Calculations on an In dangling-bond defect (two In–As back bonds, one In–O) in the interfacial region of HfO<sub>2</sub> on In-terminated InAs(001) (0.3 Å into the InAs from interface 1, the upper cation-terminated (001) face of InAs against HfO2, total charge 0, reaction: In• + HF → In-F + H) with HISS (remark: one path at one site in one model; the released atom ends up bonded, not free; not checked against measurements) yield a reverse barrier of 0.95 eV.
Calculations on the reaction Si-O + NH3 → Si-NH2 + H-O of one molecule with one Si-O bond in porous organosilicate glass (SiCOH) with two methyl groups to three Si (modelled as Si27C18O45H54) (lowest found in a search over such bonds) with rev-vdW-DF2 on r2SCAN+rVV10 geometries (remark: the same calculation in r2SCAN+rVV10 missed its lab check on reaction energies; the glass is a bond-switching model) yield a reaction energy relative to the gas-phase molecule and the pristine glass (negative = exothermic) of 0.11 eV.
Calculations on an O atom (bonded to 3 Ga; to 1 In and 3 Ga without the defect; 3.61 Å from the defect) at interstitial H (charge -1; as a hydroxyl; nearest metals Ga at 2.5 Å, Ga at 2.6 Å, Zn at 2.6 Å, In at 2.7 Å and Ga at 2.8 Å) in InGaZnO<sub>4</sub> quenched into the amorphous state at 270 K ps⁻¹ with DFT-r2SCAN (remark: not checked against measurements; a learned potential made the glass; it may ionize in a larger cell; metals trap two of the electrons, and in HSE06 such forms are almost never as stable as charge +1; includes a lasting rearrangement of the glass; without the cell's charged background, about 0.2 eV higher per unit of positive charge; with the core hole its sign may differ) yield an initial-state O 1s binding energy relative to the average for oxygen in the defect-free film of 0.04 eV and an initial-state contribution to the O 1s binding energy shift, referenced to the same atom with no defect present of -0.05 eV.
With DFT-HSE06, we obtain for interstitial Mo in monoclinic HfO2 (space group P21/c) (charge -3, spin 1/2, about C1 symmetry, nucleus: Hf with 7 O at 2.04 to 2.25 Å, 4.4 Å from the atom with the most spin) (remark: this charge is never the stable one) a site spin magnetisation (Voronoi-cell integration) of 0.008 electrons and a d-projected spin magnetization within the atom's PAW sphere of 0.007 electrons.
With PBEsol on r2SCAN geometries, we obtain for the (0001) I3 (T2) stacking fault in elemental silicon (space group P6<sub>3</sub>/mmc, no. 194) (remark: not checked against measurements) a fault energy per unit area of -70.9 mJ/m².
Calculations on Cl⁻ production by DEA to gas-phase CoCl<sub>2</sub>(OH) with CoCl(OH) as the neutral fragment with B2GP-PLYP-D3(BJ)//ωB97X-D3(BJ) (remark: not checked against measurements) yield a thermodynamic threshold (T = 0 K) of -1.69 eV.
Calculations on N_i in an a-HfO<sub>2</sub> stack with TiN(001) electrodes on both sides (distance to the outermost electrode plane 2.2 Å, interface 1, sheet density 8.6×10¹³ cm⁻²) with DFT-r2SCAN (remark: one site in one model; the defect moves or rebonds away from this site) yield a defect-induced gain in Bader electrons of the electrode of -1.29, a shortest bond distance from the N atom, to a neighboring Hf of 2.09 Å and a Q<sub>Bader</sub>(N) of -1.74 e.
Calculations on interstitial N in Co (space group P63/mmc) (ferromagnetic, most stable site, N next to 6 Co, N taken from NH3 with release of H2) with RPBE (remark: this method missed its lab check on heats of solution) yield a solution energy E<sub>sol</sub> excluding zero-point energy of 1.70 eV and a dissolution energy including zero-point vibrational energy of 1.30 eV.